Task: estimate the TASK on r2SCAN geometries result for GaAs (F-43m) with Si on 1.56% of the Ga sites (3.4×10²⁰ cm⁻³) (periodic array of neutral dopants, at the undoped r2SCAN lattice, no spin-orbit coupling) (remark: not checked against measurements; the sampled k-points may miss some valleys).
Answer: Fermi level referenced to the CBM in the charged, jellium-compensated undoped cell with as many conduction electrons 0.538 eV